RPBE//rev-vdW-DF2 gives the elementary step BHCl2* + * → BHCl* + Cl* on Rh(100) (remark: further bonds break past the saddle) an activation barrier from the adsorbed reactant of 0.00 eV and an energy of the transition state relative to the gas-phase reactant of -0.92 eV. optB88-vdW//rev-vdW-DF2 predicts that the reaction MeCpH* → (MeCp)* + H* on Si-terminated ZrSi2(021) (axes c < a < b) (MeCpH: 1-methylcyclopentadiene) (remark: the same calculation in rev-vdW-DF2 missed its lab check) has an activation barrier from the adsorbed reactant of 0.79 eV and an energy of the transition state relative to the gas-phase reactant of -0.68 eV. RPBE//rev-vdW-DF2 gives the reaction Ir(cod)(Cp)* → Ir(cyclo[CCHCHCHCH])(cod)* + H* on Ir(211) precovered with 1.6 (Cp) per nm² (1.82 nm² cell, cod: 1,5-cyclooctadiene) (remark: an adsorbate's ring lies on the surface, and has nearly left its metal; the barrier may be far too high, as the path may not begin at the reactant's lowest pose; the reactant is unbound in this method, so this means little) an activation barrier from the adsorbed reactant of 1.00 eV. rev-vdW-DF2 predicts that SiH2Cl2* → SiHCl2* + H* on Si-terminated NiSi2(111) with 15.6 Si/nm² preadsorbed (slab area 1.15 × 10⁻¹⁴ cm² per cell) (remark: this method missed its lab check on clean surfaces' barriers) has an activation barrier from the adsorbed reactant of 0.71 eV, an energy of the transition state relative to the gas-phase reactant of 0.40 eV and an energy of the transition state less that on the clean surface, both relative to the gas of 0.25 eV. rev-vdW-DF2 gives the dissociation of adsorbed SiF4 into adsorbed SiF3 and F on the Co/Si-terminated CoSi2(110) surface (remark: this method missed its lab check) an activation barrier from the adsorbed reactant of 0.88 eV and an energy of the transition state relative to the gas-phase reactant of 0.66 eV. rev-vdW-DF2 predicts that the reaction Ru(acac)3* → Ru(CH3C(O)CC(CH3)O)(acac)2* + H* on Al-terminated RuAl(100) precovered with 2.5 CH3 per nm² (1.61 nm² cell, acac: acetylacetonate) (remark: this method missed its lab check on clean surfaces' barriers) has an activation barrier from the adsorbed reactant of 2.14 eV and an energy of the transition state less that on the clean surface, both relative to the gas of -0.03 eV. r2SCAN+rVV10//rev-vdW-DF2 predicts that the reaction Ru(C2H5)Cp(CO)2* → Ru(C2H5)Cp(CO)* + CO* on Ru(0001) precovered with 7.5 NH per nm² (slab area 1.59 × 10⁻¹⁴ cm² per cell) (remark: the same calculation in rev-vdW-DF2 missed its lab check on clean surfaces' barriers; the layer has a lower arrangement that the search missed) has an activation barrier from the adsorbed reactant of 0.07 eV, an energy of the transition state relative to the gas-phase reactant of -2.46 eV and an energy of the transition state less that on the clean surface, both relative to the gas of 0.71 eV. RPBE//rev-vdW-DF2 gives the reaction Ni(tmeda)Cl2* → NiCl2* + tmeda* on Ni/Si-terminated NiSi(010) (axes b < a < c) (tmeda: tetramethylethylenediamine) (remark: the surface itself rearranges; may be bound too weakly, as this method favours another spin; it probably has a faster way to split; may include a sideways shift of the top layer, which this method favours; further bonds break past the saddle) an activation barrier from the adsorbed reactant of 0.13 eV. rev-vdW-DF2 gives the reaction Co(tmeda)* → Co(CH3N(CH2)CH2CH2N(CH3)CH3)* + H* on Al/Co-terminated CoAl(110) precovered with 5.5 AlCl per nm² (0.91 nm² cell, tmeda: tetramethylethylenediamine) (remark: this method missed its lab check on clean surfaces' barriers; an adsorbed state may be short-lived) an activation barrier from the adsorbed reactant of 0.92 eV and a reverse activation barrier from the separately adsorbed products of 0.99 eV. rev-vdW-DF2 predicts that the elementary step CH3NN* + * → CH2NN* + H* on Pt(111) (remark: this method missed its lab check) has an activation barrier from the adsorbed reactant of 1.10 eV. RPBE//rev-vdW-DF2 predicts that the reaction SiH3Cl* → SiH3* + Cl* on Si-terminated C54-TiSi2(111) precovered with 4.4 CH3CH(CH3)O per nm² (1.36 nm² cell) (remark: the surface itself rearranges; the layer rearranges into a lower form than its reference; an adsorbed state may be short-lived; the layer has a lower arrangement that the search missed; the saddle has no imaginary mode on a rigid slab; counts from the reactant's rearranged layer; the top may be too high, as its layer is in a higher form than the reactant's; the search may have missed a lower arrangement of the layer; further bonds break past the saddle) has an activation barrier from the adsorbed reactant of 1.58 eV. optB88-vdW//rev-vdW-DF2 gives the reaction MoO2(acac)2* → MoO2(CH3C(O)CHC(CH2)O)(acac)* + H* on Mo(111) (acac: acetylacetonate) (remark: the same calculation in rev-vdW-DF2 missed its lab check) an activation barrier from the adsorbed reactant of 0.34 eV and an energy of the transition state relative to the gas-phase reactant of -6.53 eV. rev-vdW-DF2 gives the reaction C2H6* → 2 CH3* on W(110) (remark: this method missed its lab check; only an estimate, as no saddle converged) an activation barrier from the adsorbed reactant of 1.41 eV and an energy of the transition state relative to the gas-phase reactant of 1.17 eV. RPBE//rev-vdW-DF2 gives AlCl3* dissociation to AlCl2* and Cl* on the Al/Rh-terminated RhAl(110) surface at a preadsorbed Al coverage of 15.8 nm⁻² (slab area 1.01 × 10⁻¹⁴ cm² per cell) (remark: the surface itself rearranges) an activation barrier from the adsorbed reactant of 0.11 eV and an energy of the transition state relative to the gas-phase reactant of -1.00 eV. optB88-vdW//rev-vdW-DF2 gives the reaction Ti(N(CH3)2)2Cl2* → Ti(CH3NCH2)(N(CH3)2)Cl2* + H* on Al-terminated γ-TiAl(110) precovered with 7.3 Cl per nm² (1.37 nm² cell) (remark: the same calculation in rev-vdW-DF2 missed its lab check on clean surfaces' barriers; the surface itself rearranges; the layer rearranges into a lower form than its reference; the layer has a lower arrangement that the search missed; the barrier may be too high, as the path starts above the reactants' lowest state; counts from the reactant's rearranged layer; the top may be too high, as its layer is in a higher form than the reactant's; the search may have missed a lower arrangement of the layer; may include a further rebuilding of the surface; the layer is metastable; the barrier may be too low, as DFT didn't follow the whole path) an activation barrier from the adsorbed reactant of 1.13 eV. r2SCAN+rVV10//rev-vdW-DF2 gives the reaction Cu(acac)2* → Cu(acac)* + acac* on Al-terminated θ-CuAl2(001) precovered with 1.6 acac per nm² (1.83 nm² cell, acac: acetylacetonate) (remark: the same calculation in rev-vdW-DF2 missed its lab check on clean surfaces' barriers; the surface itself rearranges; the layer rearranges into a higher form than its reference, and a lower one may exist; an adsorbed state may be short-lived; it may split as it lands; the saddle has no imaginary mode on a rigid slab; the saddle is mainly another motion than the bond's breaking) an activation barrier from the adsorbed reactant of 0.30 eV. rev-vdW-DF2 predicts that SiIN(CH3)2(ads) → N(CH3)2(ads) + SiI(ads) on Mo5Si3(110) with Si termination (remark: this method missed its lab check) has an activation barrier from the adsorbed reactant of 0.90 eV. rev-vdW-DF2 predicts that the reaction Hf(CH3O)(MeCp)2(CH3)* → Hf(CH3O)(MeCp)2* + CH3* on Si-terminated HfSi(210) (axes b < c < a) (remark: this method missed its lab check) has an activation barrier from the adsorbed reactant of 0.63 eV and an energy of the transition state relative to the gas-phase reactant of -1.27 eV. RPBE//rev-vdW-DF2 predicts that the reaction Si2H6* → 2 SiH3* on Co/Si-terminated CoSi(100) precovered with 0.6 iPr-dad per nm² (1.56 nm² cell, iPr-dad: 1,4-diisopropyl-1,4-diazabutadiene) (remark: it may split as it lands) has an activation barrier from the adsorbed reactant of 0.59 eV. r2SCAN+rVV10//rev-vdW-DF2 gives the reaction CH3CH* → CH3* + CH* on Mo/Si-terminated tetragonal MoSi2(110) (remark: the same calculation in rev-vdW-DF2 missed its lab check) an activation barrier from the adsorbed reactant of 0.92 eV. optB88-vdW//rev-vdW-DF2 predicts that the elementary step Al(CH3CH(CH2)CH3)3Cl* → Al(CH3CH(CH2)CH3)3* + Cl* over the Al–Ir-terminated (110) surface of IrAl (remark: the same calculation in rev-vdW-DF2 missed its lab check; a bond is so stretched that an adsorbate may be little more than its pieces; the saddle has no imaginary mode on a rigid slab; the barrier may be too low, as DFT didn't follow the whole path) has an activation barrier from the adsorbed reactant of 0.53 eV. RPBE//rev-vdW-DF2 gives loss of one O atom from adsorbed CH3O to the surface, forming CH3* and O*, on Al-terminated NiAl(100) an activation barrier from the adsorbed reactant of 1.51 eV. RPBE//rev-vdW-DF2 gives the cleavage of CF3C(O)CHC(CF2)OH* into CF2C(O)CHC(CF3)O* and H* on Al/Cu-terminated η2-CuAl(001) (setting with b shortest and a longest) (remark: the surface itself rearranges) an activation barrier from the adsorbed reactant of 0.90 eV. r2SCAN+rVV10//rev-vdW-DF2 gives the reaction Al(C2H5)F2* → AlF2* + C2H5* on Al-terminated Ni2Al3(10-11) (remark: the same calculation in rev-vdW-DF2 missed its lab check) an activation barrier from the adsorbed reactant of 0.57 eV and an energy of the transition state relative to the gas-phase reactant of -2.05 eV. RPBE//rev-vdW-DF2 predicts that the reaction Ti(CH3)(NH2)Cp2* → Ti(NH2)Cp2* + CH3* on N/Ti-terminated TiN(100) (remark: only an estimate, as no saddle converged) has an activation barrier from the adsorbed reactant of 0.46 eV. rev-vdW-DF2 predicts that the reaction RhCl3* → RhCl2* + Cl* on Si-terminated MnP-type RhSi(011) (axes b < a < c) precovered with 8.2 I per nm² (1.58 nm² cell) (remark: this method missed its lab check on clean surfaces' barriers; the layer rearranges into a higher form than its reference, and a lower one may exist; the saddle has no imaginary mode on a rigid slab) has an activation barrier from the adsorbed reactant of 0.66 eV. optB88-vdW//rev-vdW-DF2 gives Si3H8* → SiH3SiH2* + SiH3* on Si/Mo3Si(110) (Si-terminated substrate, 8.9 added Si/nm²) (slab area 1.35 × 10⁻¹⁴ cm² per cell) (remark: the same calculation in rev-vdW-DF2 missed its lab check on clean surfaces' barriers) an activation barrier from the adsorbed reactant of 0.91 eV, a reverse activation barrier from the separately adsorbed products of 2.01 eV and an energy of the transition state relative to the gas-phase reactant of 0.20 eV. r2SCAN+rVV10//rev-vdW-DF2 predicts that the reaction HfCp2Cl* → HfCpCl* + (Cp)* on Hf/N-terminated HfN(100) (remark: the same calculation in rev-vdW-DF2 missed its lab check) has an activation barrier from the adsorbed reactant of 0.12 eV. r2SCAN+rVV10//rev-vdW-DF2 predicts that Al(C2H5)3Cl* dissociation to Al(C2H5)3* + Cl* on the (110) face of Al-terminated D0₂₃ (ZrAl3-type) ZrAl3 (remark: the same calculation in rev-vdW-DF2 missed its lab check; only an estimate, as no saddle converged; further bonds break past the saddle) has an activation barrier from the adsorbed reactant of 0.40 eV. rev-vdW-DF2 gives the surface reaction SiH3Cl* → SiH2Cl* + H* over IrSi(011), Si-terminated, axes b < a < c, with a preadsorbed Si density of 7.6 per nm² (slab area 1.57 × 10⁻¹⁴ cm² per cell) (remark: this method missed its lab check on clean surfaces' barriers) an activation barrier from the adsorbed reactant of 0.21 eV, a reverse activation barrier from the separately adsorbed products of 1.14 eV, an energy of the transition state relative to the gas-phase reactant of -0.18 eV and an energy of the transition state less that on the clean surface, both relative to the gas of 0.22 eV.